r2SCAN predicts that Au5Pd6Zr in Cmmm, orthorhombic has an electrons per atom (filled shells, Zr 4d) of 2.7, a band centre from the Fermi level (filled shells, Zr 4d) of -3.37 eV, an electrons per atom (filled shells, Pd 4d) of 9.4, a band centre from the Fermi level (filled shells, Pd 4d) of -2.59 eV, an electrons per atom (filled shells, Au 5d) of 9.7 and a band centre from the Fermi level (filled shells, Au 5d) of -4.28 eV.
r2SCAN predicts that Zn5Au5Cu2 in C2/m, monoclinic has an electrons per atom (filled shells, Cu 3d) of 9.8, a band centre from the Fermi level (filled shells, Cu 3d) of -2.91 eV, an electrons per atom (filled shells, Au 5d) of 9.8, a band centre from the Fermi level (filled shells, Au 5d) of -5.14 eV, an electrons per atom (filled shells, Zn 3d) of 10 and a band centre from the Fermi level (filled shells, Zn 3d) of -7.84 eV.
r2SCAN gives RbAl(SO4)2 in C2/m an electrons per atom (filled shells, O 2p) of 4.9 and a band centre from the valence band top (filled shells, O 2p) of -3.05 eV.
r2SCAN predicts that SnPdLaGe in Cmcm, orthorhombic has an electrons per atom (filled shells, Ge 4p) of 2.7 and a band centre from the Fermi level (filled shells, Ge 4p) of -3.11 eV.